Compound; Symmetry; Functional; Result
In2ZnPd2; P-3m1, No. 164; r²SCAN; "elastic stiffness C11 154 GPa; elastic stiffness C12 93.0 GPa; elastic stiffness C13 79.9 GPa; elastic stiffness C33 198 GPa; elastic stiffness C44 50.0 GPa; elastic stiffness C14 -7.9 GPa"
In8Ni4Mg; I4/mmm, No. 139; r²SCAN; "elastic stiffness C11 148 GPa; elastic stiffness C12 77.4 GPa; elastic stiffness C13 59.1 GPa; elastic stiffness C33 129 GPa; elastic stiffness C44 23.6 GPa; elastic stiffness C66 28.3 GPa"